Calculated properties

## [Sc(OH)3(H2O)3] species in an aqueous medium, octahedral, singlet
B3LYP-D4/C-PCM with 12 explicit outer waters results
average Sc–OH bond length: 2.031 angstrom
Sc–water bond distance (avg.): 2.263 angstrom
average number of HBs donated to the outer solvating waters: 7.3
mean number of hydrogen bonds donated to the solute by outer-shell water molecules: 5.3

## monoanion [Sc(OH)4(H2O)2]⁻ in water solution, octahedral, singlet
B3LYP-D4/C-PCM with 12 explicit outer waters results
average Sc–OH bond length: 2.067 angstrom
Sc–water bond distance (avg.): 2.321 angstrom
average number of HBs donated to the outer solvating waters: 7.5
mean number of hydrogen bonds donated to the solute by outer-shell water molecules: 7.5